[HSE06 on r2SCAN+rVV10 geometries] a 6-layer stack of MoS2 in AbA BcB CaC BcB AbA BcB stacking, sites lettered from the bottom, anions in capitals (remark: not checked against measurements): average electrostatic potential at the atoms of layer 2 relative to those of layer 1 (layers numbered from the bottom) = -43.3 mV, average electrostatic potential at the atoms of layer 3 relative to those of layer 2 (layers numbered from the bottom) = -50.2 mV, average electrostatic potential at the atoms of layer 4 relative to those of layer 3 (layers numbered from the bottom) = 50.5 mV, average electrostatic potential at the atoms of layer 5 relative to those of layer 4 (layers numbered from the bottom) = 50.4 mV, average electrostatic potential at the atoms of layer 6 relative to those of layer 5 (layers numbered from the bottom) = -55.8 mV
[rev-vdW-DF2] WS2 multilayer of 6 layers in the AbA BcB CaC BcB CaC AbA stacking order, stacking listed bottom to top, anions in uppercase (remark: not checked against measurements): average electrostatic potential at the atoms of layer 2 relative to those of layer 1 (layers numbered from the bottom) = -52.3 mV, average electrostatic potential at the atoms of layer 3 relative to those of layer 2 (layers numbered from the bottom) = -60.1 mV, average electrostatic potential at the atoms of layer 4 relative to those of layer 3 (layers numbered from the bottom) = 59.9 mV, average electrostatic potential at the atoms of layer 5 relative to those of layer 4 (layers numbered from the bottom) = -60.8 mV, average electrostatic potential at the atoms of layer 6 relative to those of layer 5 (layers numbered from the bottom) = -68.8 mV
[HSE06 on r2SCAN+rVV10 geometries] a 5-layer stack of H-MoTe2 in AbA BcB CaC AbA CaC stacking, sites lettered from the bottom, anions in capitals (remark: not checked against measurements): average electrostatic potential at the atoms of layer 2 relative to those of layer 1 (layers numbered from the bottom) = -43.8 mV, average electrostatic potential at the atoms of layer 3 relative to those of layer 2 (layers numbered from the bottom) = -53.7 mV, average electrostatic potential at the atoms of layer 4 relative to those of layer 3 (layers numbered from the bottom) = -51.2 mV, average electrostatic potential at the atoms of layer 5 relative to those of layer 4 (layers numbered from the bottom) = 41.0 mV
[optB86b-vdW] a 4-layer stack of GaSe in AbbA BccB CbbC BaaB stacking, sites lettered from the bottom, anions in capitals (remark: not checked against measurements): average electrostatic potential at the atoms of layer 2 relative to those of layer 1 (layers numbered from the bottom) = -13.3 mV, average electrostatic potential at the atoms of layer 3 relative to those of layer 2 (layers numbered from the bottom) = 1.2 mV, average electrostatic potential at the atoms of layer 4 relative to those of layer 3 (layers numbered from the bottom) = -35.9 mV
[rev-vdW-DF2] stack of α-In2Se3 (fourfold side up), α-In2Se3 (fourfold side down) and α-In2Se3 (fourfold side down) (bottom to top) in AcBbA CaAbC BcCaB stacking, stacking listed bottom to top, anions in uppercase (remark: not checked against measurements; rough, as the gap is nearly or fully closed): average electrostatic potential at the atoms of layer 2 relative to those of layer 1 (layers numbered from the bottom) = 174.7 mV, average electrostatic potential at the atoms of layer 3 relative to those of layer 2 (layers numbered from the bottom) = -769.1 mV
[r2SCAN+rVV10] 4-layer stack of WSi2N4 in AbBcBbA CaAbAaC AbBcBbA BcCaCcB stacking, stacking listed bottom to top, anions in uppercase (remark: not checked against measurements): average electrostatic potential at the atoms of layer 2 relative to those of layer 1 (layers numbered from the bottom) = -124.0 mV, 2D electron density gained by layer 2 from layer 1 beneath it = 2.67 ×10¹² cm⁻², average electrostatic potential at the atoms of layer 3 relative to those of layer 2 (layers numbered from the bottom) = 130.7 mV, 2D electron density gained by layer 3 from layer 2 beneath it = -2.71 ×10¹² cm⁻², average electrostatic potential at the atoms of layer 4 relative to those of layer 3 (layers numbered from the bottom) = 127.5 mV, 2D electron density gained by layer 4 from layer 3 beneath it = -2.67 ×10¹² cm⁻²
[rev-vdW-DF2 with spin-orbit coupling] a 5-layer stack of InSe in AbbA BccB CaaC AbbA CaaC stacking, sites lettered from the bottom, anions in capitals (remark: not checked against measurements): average electrostatic potential at the atoms of layer 2 relative to those of layer 1 (layers numbered from the bottom) = 14.0 mV, average electrostatic potential at the atoms of layer 3 relative to those of layer 2 (layers numbered from the bottom) = -3.8 mV, average electrostatic potential at the atoms of layer 4 relative to those of layer 3 (layers numbered from the bottom) = -10.9 mV, average electrostatic potential at the atoms of layer 5 relative to those of layer 4 (layers numbered from the bottom) = -9.6 mV
[optB86b-vdW] WSe2 multilayer of 6 layers stacked AbA/CaC/BcB/CaC/AbA/BcB from the bottom up, stacking listed bottom to top, anions in uppercase (remark: not checked against measurements): average electrostatic potential at the atoms of layer 2 relative to those of layer 1 (layers numbered from the bottom) = 58.9 mV, average electrostatic potential at the atoms of layer 3 relative to those of layer 2 (layers numbered from the bottom) = 50.0 mV, average electrostatic potential at the atoms of layer 4 relative to those of layer 3 (layers numbered from the bottom) = -49.8 mV, average electrostatic potential at the atoms of layer 5 relative to those of layer 4 (layers numbered from the bottom) = -51.2 mV, average electrostatic potential at the atoms of layer 6 relative to those of layer 5 (layers numbered from the bottom) = -58.8 mV